DFT results

At the optB86b-vdW level, a neutral vacancy on the Au sublattice (site 3 of 3) in La₂Au₄GaSi₃ (P4̄m2, #115) (pure-element reservoirs, 30-atom supercell) (remark: doubtful: it includes the strain energy of another functional's geometry) shows a defect formation energy of 1.61 eV.

According to DFT-HSE06, the (1 0 0) surface of FrAuI₂Cl (I4/mmm, #139) (12.2 Å thick film) has a calculated band-gap energy of 1.57 eV.

According to DFT-PBEsol, cobalt tellurite (Pnma, #62) (remark: not the ground state) has a total magnetic moment per atom of 0.60 Bohr magnetons per atom.

At the DFT-PBEsol level, a neutral C vacancy (site 3 of 3) in Ta5Ti3C8 (C222) (32-atom cell) shows a DOS within ~0.4 eV of EF of 0.299 states/eV per atom.

At the WC level, HfNiAl5 (P4/mmm) shows a DOS within ~0.4 eV of EF of 0.381 states/eV per atom.

According to optB88-vdW, a Pt-for-Al substitution (site 4 of 7) in MoAl₄ (Cm, #8) (site fraction 1/24) has a DOS within ~0.4 eV of EF of 0.411 states/eV per atom.

According to PET-OMat-S (machine-learned potential), the (100) surface of TiTa2NbC4 (I-4m2) (4.4 Å film) has a surface energy γ of 1.52 J/m².

According to DFT (LDA), RhCu (I4₁/amd, #141) has a DOS within ~0.2 eV of EF of 1.379 states/eV per atom and a mean Fermi speed of 2.209 10⁵ m/s.

At the DFT-HSE06 level, Ga substituting for B (site 4 of 5) in In2B5N7 (Cm) (1 in 15) shows a calculated width of the largest electronic gap close to EF of 1.775 eV and a calculated HOMO-LUMO energy gap ΔEHL of 1.775 eV.

According to DFT-PBEsol, Na4TlI5 (Immm) has a V/N of 34.7 Å^3/atom.

At the DFT (LDA) level, Sn substituting for Sb (site 1 of 4) in Al7P2AsSb4 (R3m) (1 in 16) (remark: doubtful: the moment doesn't fit the electron count, so bands are partly filled on this k-mesh) shows a total spin moment per cell of 0.556 Bohr magnetons and a maximum site-projected spin moment of 0.177 Bohr magnetons.

According to PET-MAD-S 1.6 (machine-learned potential), a neutral Se vacancy (site 2 of 8) in ZrSn4S2Se8 (P1) (30-atom cell, from the pure elements) (remark: doubtful: it includes the strain energy of another functional's geometry) has a defect formation energy of 1.30 eV.